Computed values

Compound & Symmetry & Case & Theory & Remark & Result \\
\hline
iron rhodium & - & thin (110)-oriented layer, about 10 Å thick & PBEsol & - & density of states within about 0.2 eV of the Fermi level 0.897 states/eV per atom; spin polarisation near the Fermi level -57.80 %; largest spin moment on one atom 3.145 μB \\
FeMoSi2 & P21 & - & PBE & - & density of states within about 0.2 eV of the Fermi level 0.755 states/eV per atom; spin polarisation near the Fermi level 1.20 %; largest spin moment on one atom 0.656 μB \\
AgCuAl & I4mm & (100)-oriented surface, 7.9 Å film & r2SCAN & doubtful & density of states within about 0.2 eV of the Fermi level 0.278 states/eV per atom \\
Hf2CN & Pmmn & - & PW91 & - & density of states within about 0.2 eV of the Fermi level 0.190 states/eV per atom \\
MgPb & C2/m & (001)-oriented surface, 16.1 Å film & RPBE & - & density of states within about 0.2 eV of the Fermi level 0.384 states/eV per atom \\
TaIrSi & Pnma & (010)-oriented surface, 5.7 Å film & PBEsol & - & density of states within about 0.2 eV of the Fermi level 0.685 states/eV per atom \\
TiNbGe4 & Amm2 & (010) surface, 3.7 Å film & r2SCAN & - & density of states within about 0.2 eV of the Fermi level 0.559 states/eV per atom \\
Co2NiSi6 & P-3m1 & (10-10) surface, 13.2 Å film & PBEsol & - & density of states within about 0.2 eV of the Fermi level 0.381 states/eV per atom \\
face-centered cubic gold & - & - & LDA (VWN) & - & density of states within about 0.2 eV of the Fermi level 0.285 states/eV per atom; mean Fermi velocity 13.32 10⁵ m/s \\
NaHg2 & - & thin (10-10)-oriented layer, about 14 Å thick, with Ag for the outermost Hg & PBE & doubtful & density of states within about 0.2 eV of the Fermi level 0.388 states/eV per atom \\
dimagnesium stannide & P-62m & (10-10)-oriented surface, 9.7 Å film & LDA & - & density of states within about 0.2 eV of the Fermi level 0.435 states/eV per atom \\
ZrTiSi4 & C2/m & (110)-oriented surface, 3.5 Å film & PBE & - & density of states within about 0.2 eV of the Fermi level 0.839 states/eV per atom \\
Bi2Pd & I4/mmm & - & RPBE & - & density of states within about 0.2 eV of the Fermi level 0.411 states/eV per atom; mean Fermi velocity 8.885 10⁵ m/s \\
CrAsBr & P3m1 & freestanding sheet, 4 layers & rev-vdW-DF2 & doubtful & density of states within about 0.2 eV of the Fermi level 0.302 states/eV per atom; spin polarisation near the Fermi level 64.04 % \\
NaTl-type LiZn & - & (111)-oriented surface, 7.1 Å film & PBE & doubtful: the k-mesh, or the interpolation on it, may be too coarse & density of states within about 0.2 eV of the Fermi level 0.328 states/eV per atom \\
HfTaSe4 & C2/m & sheet, 2 layers & LDA & - & density of states within about 0.2 eV of the Fermi level 0.393 states/eV per atom \\
BaAl4 & I4/mmm & (100)-oriented surface, 6.8 Å film & PBEsol+D3(BJ) & - & density of states within about 0.2 eV of the Fermi level 0.627 states/eV per atom \\
indium monoantimonide & Pmmn & - & WC & - & density of states within about 0.2 eV of the Fermi level 0.616 states/eV per atom; mean Fermi velocity 8.125 10⁵ m/s \\
AgCuIn4 & I422 & (100)-oriented surface, 13.5 Å film & r2SCAN & doubtful & density of states within about 0.2 eV of the Fermi level 0.382 states/eV per atom \\
WMo2 & P-3m1 & (0001)-oriented surface, 10.9 Å film & LDA & - & density of states within about 0.2 eV of the Fermi level 0.693 states/eV per atom \\
collapsed tetragonal calcium iron arsenide & - & (100)-oriented surface, 5.9 Å film & optB88-vdW & doubtful & density of states within about 0.2 eV of the Fermi level 1.090 states/eV per atom \\
hcp scandium & P63/mmc & (0001)-oriented surface, 10.2 Å film & rSCAN & - & density of states within about 0.2 eV of the Fermi level 2.390 states/eV per atom \\
WGeSi & I4mm & (110)-oriented surface, 6.9 Å film & LDA & - & density of states within about 0.2 eV of the Fermi level 0.679 states/eV per atom \\
HfTaTe4 & P2/m & freestanding sheet, 3 layers & r²SCAN+rVV10 & - & density of states within about 0.2 eV of the Fermi level 0.485 states/eV per atom \\
Ag2Ti2SiGe & Pmn21 & (100) surface, 7.6 Å film & PBEsol & - & density of states within about 0.2 eV of the Fermi level 0.939 states/eV per atom \\
dhcp cobalt metal & - & (10-10)-oriented surface, 8.6 Å film & RPBE & - & density of states within about 0.2 eV of the Fermi level 0.984 states/eV per atom; spin polarisation near the Fermi level -71.60 %; largest spin moment on one atom 1.856 μB \\
TaNbRu2 & P4/mmm & (110)-oriented surface, 4.3 Å film & r2SCAN & - & density of states within about 0.2 eV of the Fermi level 0.908 states/eV per atom \\
TaNb & Cmmm & (010)-oriented surface, 11.6 Å film & PBE & - & density of states within about 0.2 eV of the Fermi level 1.374 states/eV per atom \\
NiTeSe & P3m1 & (11-20)-oriented surface, 7.5 Å film & WC & - & density of states within about 0.2 eV of the Fermi level 0.594 states/eV per atom \\
TiGeSi & C2/c & (001)-oriented surface, 8.7 Å film & LDA & - & density of states within about 0.2 eV of the Fermi level 0.742 states/eV per atom \\
4H-copper & - & - & LDA & - & density of states within about 0.2 eV of the Fermi level 0.309 states/eV per atom; mean Fermi velocity 9.935 10⁵ m/s \\
rhombohedral elemental bismuth & R-3m & (10-11)-oriented surface, 15.1 Å film & RPBE & doubtful & density of states within about 0.2 eV of the Fermi level 0.208 states/eV per atom \\